Calculated properties

According to DFT-r2SCAN, Li-Ti codoped zincblende AlN with 8.33% and 16.7% of the cations replaced, respectively (stress-free, one quasi-random Al36Ti8Li4N48 cell) (remark: not checked against measurements) has an energy difference from the wurtzite phase, E − E_wurtzite of 103.5 meV per formula unit. At the DFT-PBEsol level, anatase TiO2 with 1 Sc for Ti and 1 Cl for O in 16 formula units (lowest arrangement found, stress-free, space group Pm, the ideal anatase cell's axes a ≤ b) (remark: not checked against measurements; includes local shifts around the defects) shows a site-averaged Ti polar displacement δa of 0.042 angstrom, a mean Ti polar displacement along the b axis of 0.000 angstrom and an average c-axis polar displacement of titanium atoms of 0.005 angstrom. At the LAK on r2SCAN geometries level, an O atom (bonded to 1 In and 2 Ga at 1.84 to 2.28 Å) in a-In–Ga–Zn–O with cation ratio In:Ga:Zn = 1:4:1 (defect-free, quenched sample 4) (remark: such values missed their lab check; a learned potential made the glass) shows a C_Q (e²qQ/h) of ¹⁷O of 4.80 MHz. According to PBE0-D3(BJ) on r2SCAN+rVV10 geometries, one Ne atom in amorphous LaAlO3 (at one cell's lowest site, centred 2.54 Å from the nearest atom of the undisturbed glass, closest contact Ne to O 2.65 Å) (remark: not checked against measurements; a learned potential made the glass) has an insertion energy (from the gas phase, negative when bound) of 0.24 eV. According to r2SCAN+rVV10, an anatase cell of 16 TiO2 units with indium replacing 1 of the titanium atoms and 1 H in the interstices (lowest arrangement found, stress-free) (remark: this method missed its lab check; the rutile cell can't hold a distortion that may lower it; these methods wrongly put other TiO2 phases below rutile) has a ΔE_tot w.r.t. the rutile-type phase of 22.0 meV per formula unit. At the DFT-PBEsol level, the band of the Zr-O stretch of O bonded to Mo and Zr (mixed with the Mo-O stretch of O bonded to Mo and three Zr; Mo-Cl stretch of Cl bonded to Mo; one mode per cell) at the reacting site after the step MoO2Cl2 → MoO2Cl* + Cl* on bare m-ZrO2(-111) (1.3 nm² cell) (remark: the product may have lower forms) shows an average length of the bonds undergoing the stretching vibration of 2.295 angstrom. According to r2SCAN-D4/SMD//B3LYP-D4, Si–O bond cleavage in Si(OH)F2-OSiH3 (a cluster model of SiO2) by HF in aqueous solution (4 further explicit waters, etchant at 1 mol/L, associative path) (remark: this method missed its lab check; the change with temperature is unreliable) has a base-10 logarithm of the per-bond Eyring rate in s⁻¹ at 80 °C and an etchant concentration of 1 mol L⁻¹ of 6.5. At the DFT-HSE06 level, free-standing monolayer phosphorene with an Sn adatom (remark: such sites, shapes and spins missed their lab check) shows a vertical height of Sn above the outermost atomic layer of the monolayer, charge state 0 of 1.86 angstrom, a Bader charge of the Sn atom in charge state 0 of 0.49 e, a total spin magnetisation (q = -1) of 1 μB, a nearest-neighbor distance of the Sn atom (to P) in the -1 charge state of 2.57 angstrom, a vertical height of Sn above the outermost atomic layer of the monolayer, charge state -1 of 1.73 angstrom and a Bader charge of the Sn atom in charge state -1 of 0.54 e. At the rev-vdW-DF2 level, an ordered monolayer of the carboxylic acid C13H23F3O2 (R-COOH → RCOO* + H*, R = 12,12,12-trifluorododecyl, H* on a surface anion) on bare rutile SnO2(110) (3.11 molecules per nm², 2 per cell) (remark: this kind of calculation missed its lab check; sensitive to the slab's thickness; such changes were mostly too negative) shows a ΔWF upon coating (vacuum-level offset, band bending not included) of -0.98 eV. At the DFT-r2SCAN level, Zn segregated at the Σ3 (112)[1-10] symmetric tilt grain boundary in fcc Ir (one solute atom per 0.72 nm²) (remark: only its sign was checked against measurements) shows a free-surface minus interface segregation energy per solute atom (Rice-Wang, negative = embrittling), with the most stable site on either fracture surface of -1.06 eV and a change in work of separation per unit area (solute at its most stable site on either fracture surface) of -0.23 J/m2. According to DFT-PBEsol, a TiO2/ZrO2 superlattice (rutile phase, (101) stacking) (1 and 3 cation planes in turn, stress-free, space group Pc, the ideal rutile cell's axes) (remark: not checked against measurements; undoped rutile TiO2 comes out much too soft) has a site-averaged Ti polar displacement δa of 0.160 angstrom, a mean Ti polar displacement along the b axis of 0.000 angstrom and an average c-axis polar displacement of titanium atoms of 0.079 angstrom. At the r2SCAN+rVV10 level, the etch step I(g) → I (on its neighbour Si and a further Si), with the surface's Si-Si parted (the first reaction of I• near the Si-Si back bond of (*Si)2(*SiH)SiI) on Si(100)-(2×1) surface with every surface dimer terminated by one H per atom (1.18 nm² cell) (remark: this method missed its lab check on barriers; a barrierless path may exist; a lower path may exist; another bond may react more easily; semilocal DFT tends to lower or remove radicals' barriers; the saddle may be that of another motion) shows an energy barrier for the back reaction of 0.18 eV.